Compound & Symmetry & Case & Method & Remark & DOS within ~0.4 eV of E$_{F}$ [states/eV per atom] \\
\hline
HfZr$_{4}$MoN$_{6}$ & No. 156 & Ta$_{Zr}$ (site 1 of 4), sublattice concentration 1/16 & r²SCAN+SOC & - & 0.332 \\
Sr2MgIn7 & P-4m2 & neutral Sr-on-Mg antisite, 40-atom cell & r2SCAN meta-GGA & - & 0.296 \\
Sr2Pd4Zn3Al & P-4m2 & neutral Zn vacancy (5-fold site), 30-atom cell & HSE06 hybrid DFT & - & 0.311 \\
Ti$_{3}$Ni$_{2}$Zn & No. 123 & - & DFT (PBEsol) & - & 1.253 \\
SnP$_{2}$ & No. 205 & - & DFT (PBEsol) & - & 0.236 \\
BaMgAgGe$_{2}$ & No. 119 & Sn$_{Ge}$, sublattice concentration 1/10 & PBEsol+D3(BJ) & - & 0.286 \\
Ti4NbMo3C4 & R3m & neutral H interstitial, 24-atom cell & r2SCAN meta-GGA & - & 0.706 \\
PdNF & No. 2 & - & r2SCAN meta-GGA & doubtful: it relaxed to a cell whose proportions differ from the given one's by over 8% & 0.225 \\